Simulation summary

r2SCAN predicts that tetragonal MgAgGe in #129 has an electron-phonon resistivity at 300 K of 13.4 uOhm cm.
PBEsol gives hexagonal CsRb2 in #194 an electron-phonon resistivity at 300 K of 19.7 uOhm cm.